Simulation summary

r²SCAN on r²SCAN+rVV10 geometries predicts that a surface Ir atom (bonded to 9 Ir, and to O of the adsorbate; level with the adsorbate-free surface's top heavy atom) beside intact adsorbed SO2 on adsorbate-free Ir (111) facet (coverage 0.98 per nm²) has a Q_Bader of Ir (ground state) of 0.18 e and a Bader atomic charge q(Ir) in the core-hole final state, hole charge counted of 0.01 e.